Calculated properties

With r²SCAN+U, we obtain for rhombohedral PbNiIn2O6 (space group R3) a formation energy from the elements of -1.50 eV per atom.

With r²SCAN+rVV10, we obtain for LiScUSe<sub>4</sub> (space group #74) a formation energy from the elements of -1.67 eV per atom.

With r²SCAN, we obtain for YbAl<sub>2</sub> (space group #227) a formation energy from the elements of -0.49 eV per atom.

With r²SCAN, we obtain for LaIr<sub>6</sub>Ge<sub>4</sub> (space group #187) a formation energy from the elements of -0.54 eV per atom.

Calculations on monoclinic Cs3Y2USe6 (space group C2/m) with r²SCAN+rVV10 yield a formation energy from the elements of -1.90 eV per atom.

With r²SCAN, we obtain for SrMg<sub>2</sub>In (space group #63) a formation energy from the elements of -0.26 eV per atom.

With r²SCAN+rVV10, we obtain for C<sub>12</sub>H<sub>8</sub>Br<sub>2</sub>HgN<sub>4</sub> (space group #2) a formation energy from the elements of 0.04 eV per atom.

Calculations on BaY<sub>2</sub>Si<sub>6</sub> (space group #191) with r²SCAN yield a formation energy from the elements of -0.42 eV per atom.

With r²SCAN, we obtain for Cs<sub>3</sub>Gd(PO<sub>4</sub>)<sub>2</sub> (space group #4) a formation energy from the elements of -2.76 eV per atom.

With r²SCAN+rVV10, we obtain for Rb<sub>2</sub>SnS<sub>3</sub> (space group #2) a formation energy from the elements of -1.12 eV per atom.

Calculations on CrNi3Pd (space group P-1) with r²SCAN yield a formation energy from the elements of 0.06 eV per atom.

Calculations on La2CoAuC (space group P4/mmm) with r²SCAN yield a formation energy from the elements of -0.48 eV per atom.

With r²SCAN, we obtain for Ba<sub>2</sub>RhRuO<sub>6</sub> (space group #12) a formation energy from the elements of -1.98 eV per atom.

Calculations on La<sub>2</sub>WO<sub>6</sub> (space group #19) with r²SCAN yield a formation energy from the elements of -3.27 eV per atom. In experiments on La2WO6 (phase not stated), the formation enthalpy is -2807 kJ/mol, or -3.233 eV/atom.

With r²SCAN+U+rVV10, we obtain for VBr<sub>3</sub> (space group #15) a formation energy from the elements of -1.02 eV per atom. Experiment gives VBr3 (R-3) a formation enthalpy of -433.5 kJ/mol, or -1.123 eV/atom (298 K).

Calculations on Li<sub>4</sub>RuPdGa<sub>2</sub> (space group #115) with r²SCAN yield a formation energy from the elements of -0.39 eV per atom.

Calculations on Y<sub>2</sub>Pt<sub>6</sub>P (space group #166) with r²SCAN yield a formation energy from the elements of -1.10 eV per atom.

With r²SCAN+rVV10, we obtain for orthorhombic Ba3AlBi3 (space group Cmce) a formation energy from the elements of -0.98 eV per atom.

With r²SCAN+U, we obtain for VO(OH) (space group Pnma) a formation energy from the elements of -2.01 eV per atom.

With r²SCAN, we obtain for Hg<sub>2</sub>Mo<sub>5</sub>O<sub>16</sub> (space group #13) a formation energy from the elements of -1.84 eV per atom.

With r²SCAN+rVV10, we obtain for Cs<sub>2</sub>InBi<sub>2</sub> (space group #12) a formation energy from the elements of -0.45 eV per atom.

With r²SCAN+rVV10, we obtain for C<sub>28</sub>H<sub>36</sub>N<sub>2</sub> (space group #2) a formation energy from the elements of -0.07 eV per atom.

Calculations on C<sub>14</sub>H<sub>11</sub>NO (space group #4) with r²SCAN+rVV10 yield a formation energy from the elements of -0.01 eV per atom.

With r²SCAN+rVV10, we obtain for InUBr6 (space group C2/m) a formation energy from the elements of -1.26 eV per atom.

Calculations on LaYAu (space group #38) with r²SCAN yield a formation energy from the elements of -0.62 eV per atom.

Calculations on Hf<sub>2</sub>NiPt (space group #38) with r²SCAN yield a formation energy from the elements of -0.84 eV per atom.

Calculations on Pu<sub>2</sub>SiO<sub>5</sub> (space group #15) with r²SCAN+U yield a formation energy from the elements of -3.45 eV per atom.

Calculations on SiP<sub>2</sub>S<sub>6</sub> (space group #146) with r²SCAN+rVV10 yield a formation energy from the elements of -0.35 eV per atom.

Calculations on V<sub>2</sub>MoTe<sub>6</sub> (space group #12) with r²SCAN+rVV10 yield a formation energy from the elements of -0.34 eV per atom.

Calculations on LaRhPtIn (space group #164) with r²SCAN yield a formation energy from the elements of -0.84 eV per atom.

With r²SCAN+rVV10, we obtain for Na<sub>4</sub>Bi<sub>3</sub>MnSe<sub>8</sub> (space group #166) a formation energy from the elements of -0.86 eV per atom.

With r²SCAN+U, we obtain for RbNpO<sub>2</sub>(CO<sub>3</sub>) (space group #31) a formation energy from the elements of -2.52 eV per atom.